Computed values

* CsBiIn2Br6 (R3): r2SCAN+rVV10 field gradient Vzz (Cs) 1.82 ×10²¹ V/m², field gradient's asymmetry (Cs) 0.00, quadrupole coupling size (Cs) 0.151 MHz, highest NQR line (Cs) 0.032 MHz, field gradient Vzz (Bi) -0.60 ×10²¹ V/m², field gradient's asymmetry (Bi) 0.00
* monoclinic BrF2GeTl (P21/m): r2SCAN+rVV10 field gradient Vzz (Tl) 3.76 ×10²¹ V/m², field gradient's asymmetry (Tl) 0.38, field gradient Vzz (Ge) -17.2 ×10²¹ V/m², field gradient's asymmetry (Ge) 0.43, quadrupole coupling size (Ge) 81.4 MHz, highest NQR line (Ge) 13.4 MHz